Calculated properties

## silanol-terminated alpha-quartz SiO2 (0001) surface, 9.7 OH nm⁻², all geminal, etch step (*O)2Si(OH)2 + HF(g) + MeOH(g) → (*O)2SiF(OH) + CH3OH(g) + H2O(g) (HF replacing OH, with MeOH as the proton's relay), 1.44 nm² cell
transition-state theory on RPBE//r2SCAN+rVV10 results
remark: r2SCAN+rVV10 missed its lab check on barriers
lg(k/s⁻¹) at 25 °C, reactant already adsorbed: -6.5
lg(k/s⁻¹) at 250 °C, reactant already adsorbed: 1.6
lg(k/s⁻¹) at 600 °C, reactant already adsorbed: 5.9

## β-Si3N4(0001), surface coverage 6.0 NH2 nm⁻² and 6.0 NH nm⁻², reaction N-SiCl3* + NH2 → N-SiCl2(NH2)* + Cl (ligand's substitution by a radical; following N-H* + SiCl4 → N-SiCl3* + HCl; the grafted Si is bonded to one NH of the surface), 1.50 nm² cell
transition-state theory on rev-vdW-DF2//r2SCAN+rVV10 results
remark: not checked against measurements; the products lie above the transition state
base-10 logarithm of the rate constant (s⁻¹) at 400 °C, with the start of the path as the reference state: 8.6

## Si(100)-(2×1) with a monolayer of hydrogen (one H on every dimerized Si), reaction Si-H* + La(iPrCp)3 → Si-La(iPrCp)2* + iPrCpH (ligand exchange on a hydrogen-ended surface), 1.18 nm² cell
transition-state theory on HSE06-D3(BJ)//r2SCAN+rVV10 results
remark: not checked against measurements; crowded by its periodic images; the products lie above the transition state
lg(k/s⁻¹) for passage over the barrier from the adsorbed state at 100 °C: -2.6
lg(k/s⁻¹) for passage over the barrier from the adsorbed state at 200 °C: 0.6
lg(k/s⁻¹) for passage over the barrier from the adsorbed state at 300 °C: 2.8
lg(k/s⁻¹) for passage over the barrier from the adsorbed state at 400 °C: 4.3

## otherwise clean Ge(001)-(2×1) surface, reaction SiH2CH3* → SiH(CH3)* + H* (decomposition of an adsorbed fragment; the group's H moves to a surface Ge atom that is two bonds from its site, and its Si atom bonds to a surface Ge atom that is two bonds from its site) at the two atoms of one dimer (Ge-SiH2CH3 and Ge-H), 2.56 nm² cell
transition-state theory on HSE06-D3(BJ)//r2SCAN+rVV10 results
remark: r2SCAN+rVV10 missed its lab check on barriers; may be too high, as neighbouring dimers tilt alike at a saddle
log10(k/s⁻¹) at 300 °C: 3.8
log10(k/s⁻¹) at 400 °C: 5.0
log10(k/s⁻¹) at 500 °C: 5.9

## Si0.5Ge0.5(100) surface with OH on the Si atom and H on the Ge atom of every dimer, on alternating sides of the dimer row, etch step (*GeH)(*Si)2Si(OH) + HF(g) + HF(g) → (*GeH)(*Si)SiF(OH) + *SiH + HF(g) (HF breaking the Si-Si back bond, with a second HF as the proton's relay), at the Si that starts bonded to O at 1.66, Si at 2.35, Si at 2.36 and Ge at 2.47 Å, whose 2.35 Å bond breaks, 1.22 nm² cell
transition-state theory on RPBE//r2SCAN+rVV10 results
remark: r2SCAN+rVV10 missed its lab check on barriers; one random arrangement of the alloy
log10 of the rate constant in s⁻¹ for passage from the adsorbed state through the TS at 25 °C: -11.8
log10 of the rate constant in s⁻¹ for passage from the adsorbed state through the TS at 250 °C: -1.4
log10 of the rate constant in s⁻¹ for passage from the adsorbed state through the TS at 600 °C: 4.2

## otherwise clean (10-10)-oriented InN surface, reaction In(CH3)2* + H* → InCH3* + CH4(g) (elimination from an adsorbed fragment; the group's CH3 leaves with the other site's H) at two bonded surface atoms (In-H and N-In(CH3)2), 1.61 nm² cell
transition-state theory on r2SCAN+rVV10 results
remark: not checked against measurements; a lower path may exist; the surface rearranged as it relaxed
base-10 logarithm of the rate constant (s⁻¹) at 400 °C, with the start of the path as the reference state: 1.6
base-10 logarithm of the rate constant (s⁻¹) at 550 °C, with the start of the path as the reference state: 3.8
base-10 logarithm of the rate constant (s⁻¹) at 700 °C, with the start of the path as the reference state: 5.3